{"compound": "Mg2ZnMnO4", "space_group": "I-42m", "method": "r2SCAN+U", "electron DOS effective mass [m₀]": 0.33, "effective density of states in the conduction band at room temperature [per cm³]": 4.7e+18, "ΔE to next CB (same spin) [eV]": 2.70, "m_h [m₀]": 3.1, "m_dh* [m₀]": 8.6, "N_v at room temperature [per cm³]": 6.4e+20}
{"compound": "Li10Mg4O9", "space_group": "P42/nmc", "method": "r2SCAN", "electron DOS effective mass [m₀]": 0.58, "effective density of states in the conduction band at room temperature [per cm³]": 1.1e+19, "spacing of the two lowest CBs [eV]": 0.83, "m_h [m₀]": 7.0, "m_dh* [m₀]": 14, "N_v at room temperature [per cm³]": 1.3e+21}
{"compound": "RbSnAs", "space_group": "P3m1", "method": "r2SCAN+rVV10", "electron DOS effective mass [m₀]": 0.12, "effective density of states in the conduction band at room temperature [per cm³]": 1e+18, "spacing of the two lowest CBs [eV]": 2.02, "m_h [m₀]": 0.38, "m_dh* [m₀]": 1.2, "N_v at room temperature [per cm³]": 3.1e+19}
{"compound": "Cs4H8K3Rb", "space_group": "R-3m, No. 166", "method": "r2SCAN+rVV10", "electron DOS effective mass [m₀]": 0.67, "effective density of states in the conduction band at room temperature [per cm³]": 1.4e+19, "spacing of the two lowest CBs [eV]": 0.02, "m_h [m₀]": 1.0, "m_dh* [m₀]": 1.2, "N_v at room temperature [per cm³]": 3.3e+19}
{"compound": "BaCoIO6", "space_group": "P312, No. 149", "method": "r2SCAN", "electron DOS effective mass [m₀]": 3.8, "effective density of states in the conduction band at room temperature [per cm³]": 1.8e+20, "spacing of the two lowest CBs [eV]": 0.48, "m_h [m₀]": 14, "m_dh* [m₀]": 18, "N_v at room temperature [per cm³]": 1.9e+21}
{"compound": "Co6OF11", "space_group": "Cm", "method": "r2SCAN+U", "electron DOS effective mass [m₀]": 13, "effective density of states in the conduction band at room temperature [per cm³]": 1.2e+21, "ΔE to next CB (same spin) [eV]": 0.19, "ΔE from CBM to opposite-spin CBM [eV]": 2.08, "m_h [m₀]": 31, "m_dh* [m₀]": 14}
{"compound": "CoF6Ti", "space_group": "C2/m, No. 12", "method": "r2SCAN+U", "electron DOS effective mass [m₀]": 10, "effective density of states in the conduction band at room temperature [per cm³]": 8e+20, "ΔE to next CB (same spin) [eV]": 0.03, "m_h [m₀]": 17, "m_dh* [m₀]": 14, "N_v at room temperature [per cm³]": 1.3e+21}
{"compound": "K2NpS3", "space_group": "C2/m", "method": "r2SCAN+rVV10", "electron DOS effective mass [m₀]": 15, "effective density of states in the conduction band at room temperature [per cm³]": 1.4e+21, "ΔE to next CB (same spin) [eV]": 0.01, "m_h [m₀]": 15, "m_dh* [m₀]": 12, "N_v at room temperature [per cm³]": 1.1e+21}
{"compound": "Li3Pu2S6Ti", "space_group": "C2/m, No. 12", "method": "r2SCAN", "electron DOS effective mass [m₀]": 0.86, "effective density of states in the conduction band at room temperature [per cm³]": 2e+19, "ΔE to next CB (same spin) [eV]": 0.17, "ΔE from CBM to opposite-spin CBM [eV]": 0.55, "m_h [m₀]": 4.4, "m_dh* [m₀]": 3.8}
{"compound": "Pt2RbS3", "space_group": "P-3m1, No. 164", "method": "r2SCAN+rVV10", "electron DOS effective mass [m₀]": 3.7, "effective density of states in the conduction band at room temperature [per cm³]": 1.8e+20, "spacing of the two lowest CBs [eV]": 0.49, "m_h [m₀]": 2.0, "m_dh* [m₀]": 7.9, "N_v at room temperature [per cm³]": 5.5e+20}
{"compound": "Cl2PuS2", "space_group": "C2/m, No. 12", "method": "r2SCAN+rVV10", "electron DOS effective mass [m₀]": 25, "effective density of states in the conduction band at room temperature [per cm³]": 3.2e+21, "ΔE to next CB (same spin) [eV]": 0.13, "m_h [m₀]": 6.1, "hole effective mass parallel to the layers [m₀]": 12, "m_dh* [m₀]": 9.3}
{"compound": "Cl6Cs3InK2", "space_group": "C2/m, No. 12", "method": "r2SCAN+rVV10", "electron DOS effective mass [m₀]": 1.1, "effective density of states in the conduction band at room temperature [per cm³]": 3e+19, "spacing of the two lowest CBs [eV]": 0.69, "m_h [m₀]": 3.8, "m_dh* [m₀]": 4.5, "N_v at room temperature [per cm³]": 2.4e+20}
{"compound": "CaO6Pb2U", "space_group": "P21/c, No. 14", "method": "r2SCAN", "electron DOS effective mass [m₀]": 23, "effective density of states in the conduction band at room temperature [per cm³]": 2.8e+21, "spacing of the two lowest CBs [eV]": 0.00, "m_h [m₀]": 1.3, "m_dh* [m₀]": 2.1, "N_v at room temperature [per cm³]": 7.4e+19}
{"compound": "Cs2S3Zn2", "space_group": "C2/m, No. 12", "method": "r2SCAN+rVV10", "electron DOS effective mass [m₀]": 0.31, "effective density of states in the conduction band at room temperature [per cm³]": 4.4e+18, "spacing of the two lowest CBs [eV]": 0.73, "m_h [m₀]": 1.6, "m_dh* [m₀]": 3.6, "N_v at room temperature [per cm³]": 1.7e+20}
{"compound": "Cs3PaS8Tm3", "space_group": "R-3m, No. 166", "method": "r2SCAN+rVV10", "electron DOS effective mass [m₀]": 0.57, "effective density of states in the conduction band at room temperature [per cm³]": 1.1e+19, "ΔE to next CB (same spin) [eV]": 0.29, "m_dh* [m₀]": 15, "N_v at room temperature [per cm³]": 1.5e+21, "separation of the two highest valence bands in the VBM spin channel [eV]": 2.19}
{"compound": "BiScTe4Tl2", "space_group": "P2/m, No. 10", "method": "r2SCAN+rVV10", "electron DOS effective mass [m₀]": 0.35, "effective density of states in the conduction band at room temperature [per cm³]": 5.2e+18, "spacing of the two lowest CBs [eV]": 0.15, "m_h [m₀]": 0.29, "m_dh* [m₀]": 0.29, "N_v at room temperature [per cm³]": 4e+18}